Computed values

At the LAK on r²SCAN geometries level, F-43m SiGe containing 3.7×10²⁰ cm⁻³ of Tl_Ge defects (1.56% of Ge sites) (periodically doped ordered alloy, neutral impurities, r2SCAN cell parameters from before doping, excluding SOC) (remark: the same calculation in HSE06 missed its lab check) shows a calculated shift in bandgap energy from the undoped to the doped crystal (host-like band edges) of -0.123 eV.

At the LAK on r²SCAN geometries level, Y-doped InGaZnO<sub>4</sub> (R3m, 25% of In sites substituted, 3.1×10²¹ cm⁻³) (non-SOC calculation, crystal with distinct Ga and Zn layers, ordered array of charge-neutral dopants, undoped lattice constants from r2SCAN) (remark: the same calculation in HSE06 missed its lab check) shows a calculated shift in bandgap energy from the undoped to the doped crystal (host-like band edges) of 0.319 eV.

According to r²SCAN, Sn-doped InGaZnO<sub>4</sub> (R3m, 6.25% of Ga sites, 7.7×10²⁰ cm⁻³) (non-SOC calculation, crystal with distinct Ga and Zn layers, ordered array of charge-neutral dopants, undoped lattice constants from r2SCAN) (remark: the same calculation in HSE06 missed its lab check) has a calculated shift in bandgap energy from the undoped to the doped crystal (host-like band edges) of -0.095 eV.

At the r²SCAN level, the P-4m2 phase of Si<sub>3</sub>Ge with carbon substituted for 2.08% of its germanium atoms (2.5×10²⁰ dopants per cm³) (periodically doped ordered alloy, neutral impurities, r2SCAN cell parameters from before doping, excluding SOC) (remark: the same calculation in HSE06 missed its lab check) shows a calculated shift in bandgap energy from the undoped to the doped crystal (host-like band edges) of 0.006 eV.

According to TASK on r²SCAN geometries, InGaZnO4 (R3m) with Sn on 25% of the Ga sites (3.1×10²¹ cm⁻³) (crystal with Ga and Zn in separate layers, periodic array of neutral dopants, at the undoped r2SCAN lattice, no spin-orbit coupling) (remark: the same calculation in HSE06 missed its lab check) has a calculated shift in bandgap energy from the undoped to the doped crystal (host-like band edges) of -0.461 eV.

According to r²SCAN, SiGe (F-43m) with Tl on 3.12% of the Ge sites (7.3×10²⁰ cm⁻³) (ordered alloy, periodic array of neutral dopants, at the undoped r2SCAN lattice, no spin-orbit coupling) (remark: the same calculation in HSE06 missed its lab check) has a calculated shift in bandgap energy from the undoped to the doped crystal (host-like band edges) of -0.136 eV.

According to HSE06 on r²SCAN geometries, In2O3 (Ia-3) with Ge on 6.25% of the In sites (1.9×10²¹ cm⁻³) (periodic array of neutral dopants, site beside 6 O, at the undoped r2SCAN lattice, site symmetry -3, no spin-orbit coupling) (remark: this method missed its lab check; another form is close in energy, and other methods may prefer it) has a calculated shift in bandgap energy from the undoped to the doped crystal (host-like band edges) of -0.318 eV.

At the TASK on r²SCAN geometries level, N-substituted 4H-SiC (P63mc, dopant concentration 7.6×10²⁰ cm⁻³, 1.56% of Si positions) (neutral dopant in a periodic supercell, quasi-cubic site with 4 C neighbors, undoped r2SCAN lattice parameters, C<sub>s</sub> site symmetry, without SOC) (remark: not checked against measurements; another form is close in energy, and other methods may prefer it; other states lie between the host-like edges) shows a calculated shift in bandgap energy from the undoped to the doped crystal (host-like band edges) of -0.098 eV.

According to HSE06 on r²SCAN geometries, GaAs (F-43m) with Bi on 3.12% of the As sites (6.9×10²⁰ cm⁻³) (periodic array of neutral dopants, at the undoped r2SCAN lattice, no spin-orbit coupling) (remark: this method missed its lab check) has a calculated shift in bandgap energy from the undoped to the doped crystal (host-like band edges) of -0.072 eV.

According to LAK on r²SCAN geometries, β-Ga2O3 (C2/m) with Sn on 8.33% of the Ga sites (3.2×10²¹ cm⁻³) (periodic array of neutral dopants, site beside 6 O, at the undoped r2SCAN lattice, site symmetry m, no spin-orbit coupling) (remark: the same calculation in HSE06 missed its lab check) has a calculated shift in bandgap energy from the undoped to the doped crystal (host-like band edges) of -0.126 eV.

At the TASK on r²SCAN geometries level, Sc-doped InGaZnO<sub>4</sub> (R3m, 25% of In sites substituted, 3.1×10²¹ cm⁻³) (non-SOC calculation, crystal with distinct Ga and Zn layers, ordered array of charge-neutral dopants, undoped lattice constants from r2SCAN) (remark: the same calculation in HSE06 missed its lab check) shows a calculated shift in bandgap energy from the undoped to the doped crystal (host-like band edges) of 0.294 eV.

At the r²SCAN level, Si-doped InGaZnO<sub>4</sub> (R3m, 6.25% of In sites, 7.7×10²⁰ cm⁻³) (non-SOC calculation, crystal with distinct Ga and Zn layers, ordered array of charge-neutral dopants, undoped lattice constants from r2SCAN) (remark: the same calculation in HSE06 missed its lab check) shows a calculated shift in bandgap energy from the undoped to the doped crystal (host-like band edges) of -0.079 eV.

At the TASK on r²SCAN geometries level, InGaZnO4 (R3m) with Sn on 6.25% of the In sites (7.7×10²⁰ cm⁻³) (crystal with Ga and Zn in separate layers, periodic array of neutral dopants, at the undoped r2SCAN lattice, no spin-orbit coupling) (remark: the same calculation in HSE06 missed its lab check) shows a calculated shift in bandgap energy from the undoped to the doped crystal (host-like band edges) of -0.119 eV.

According to TASK on r²SCAN geometries, niobium-doped β-Ga<sub>2</sub>O<sub>3</sub> (C2/m) at a doping level of 9.5×10²⁰ cm⁻³ (2.5% of the gallium sites) (periodically repeated neutral dopants, site with 6 O neighbors and point symmetry m, r2SCAN lattice constants of the pristine host, no SOC) (remark: the same calculation in HSE06 missed its lab check; its carriers are neither clearly free nor bound) has a calculated shift in bandgap energy from the undoped to the doped crystal (host-like band edges) of 0.092 eV.

According to LAK on r²SCAN geometries, F-43m GaAs containing 8.1×10²⁰ cm⁻³ of Zn_Ga defects (3.7% of Ga sites) (without spin-orbit coupling, periodic arrangement of neutral dopant atoms, undoped bulk r2SCAN cell dimensions) (remark: the same calculation in HSE06 missed its lab check) has a calculated shift in bandgap energy from the undoped to the doped crystal (host-like band edges) of -0.046 eV.

According to r²SCAN, Al-doped InGaZnO<sub>4</sub> (R3m, 4% of Ga sites, 4.9×10²⁰ cm⁻³) (non-SOC calculation, crystal with distinct Ga and Zn layers, ordered array of charge-neutral dopants, undoped lattice constants from r2SCAN) (remark: the same calculation in HSE06 missed its lab check) has a calculated shift in bandgap energy from the undoped to the doped crystal (host-like band edges) of 0.021 eV.

According to HSE06 on r²SCAN geometries, 4H-SiC (P63mc) with Ge on 2.78% of the Si sites (1.3×10²¹ cm⁻³) (periodic array of neutral dopants, site beside 4 C (hexagonal), at the undoped r2SCAN lattice, site symmetry 3m, no spin-orbit coupling) (remark: this method missed its lab check; another form is close in energy, and other methods may prefer it) has a calculated shift in bandgap energy from the undoped to the doped crystal (host-like band edges) of 0.013 eV.

At the LAK on r²SCAN geometries level, P63mc 4H-SiC with 6.25% B occupancy of the Si sublattice (3.0×10²¹ cm⁻³) (neutral dopant in a periodic supercell, hexagonal site with 4 C neighbors, undoped r2SCAN lattice parameters, 3m site symmetry, without SOC) (remark: the same calculation in HSE06 missed its lab check; another form is close in energy, and other methods may prefer it) shows a calculated shift in bandgap energy from the undoped to the doped crystal (host-like band edges) of -0.090 eV.

At the HSE06 on r²SCAN geometries level, ZnO (space group P63mc) doped with 2.6×10²¹ cm⁻³ Mg (6.25% of the Zn sublattice) (without spin-orbit coupling, periodic arrangement of neutral dopant atoms, undoped bulk r2SCAN cell dimensions) (remark: this method missed its lab check) shows a calculated shift in bandgap energy from the undoped to the doped crystal (host-like band edges) of 0.131 eV.

At the LAK on r²SCAN geometries level, Nb-doped InGaZnO<sub>4</sub> (R3m, 6.25% of Zn sites, 7.7×10²⁰ cm⁻³) (non-SOC calculation, crystal with distinct Ga and Zn layers, ordered array of charge-neutral dopants, undoped lattice constants from r2SCAN) (remark: the same calculation in HSE06 missed its lab check; dopant states pin the Fermi level, so the carrier count is an estimate) shows a calculated shift in bandgap energy from the undoped to the doped crystal (host-like band edges) of 0.086 eV.

At the r²SCAN level, ZnO (space group P6_3mc) doped with 8.8×10²⁰ cm⁻³ of Nb replacing 2.08% of the Zn atoms (periodic array of neutral dopants, at the undoped r2SCAN lattice, site symmetry m, no spin-orbit coupling) (remark: the same calculation in HSE06 missed its lab check; another form is close in energy, and other methods may prefer it) shows a calculated shift in bandgap energy from the undoped to the doped crystal (host-like band edges) of -0.025 eV.

At the TASK on r²SCAN geometries level, the Fd-3m silicon host with thallium impurities at 3.12% occupancy of the Si site (1.5×10²¹ cm⁻³) (without spin-orbit coupling, periodic arrangement of neutral dopant atoms, undoped bulk r2SCAN cell dimensions) (remark: the same calculation in HSE06 missed its lab check) shows a calculated shift in bandgap energy from the undoped to the doped crystal (host-like band edges) of -0.276 eV.

According to HSE06 on r²SCAN geometries, diamond-structure Si (Fd-3m) in which Sb replaces 0.781% of the atoms (N_Sb = 3.9×10²⁰ cm⁻³) (without spin-orbit coupling, periodic arrangement of neutral dopant atoms, undoped bulk r2SCAN cell dimensions) (remark: this method missed its lab check) has a calculated shift in bandgap energy from the undoped to the doped crystal (host-like band edges) of -0.024 eV.

According to r²SCAN, P42/mnm SnO<sub>2</sub> containing 8.6×10²⁰ Mo atoms/cm³ in place of 3.12% of the Sn atoms (without spin-orbit coupling, periodic arrangement of neutral dopant atoms, undoped bulk r2SCAN cell dimensions) (remark: the same calculation in HSE06 missed its lab check; dopant states pin the Fermi level, so the carrier count is an estimate) has a calculated shift in bandgap energy from the undoped to the doped crystal (host-like band edges) of 0.111 eV.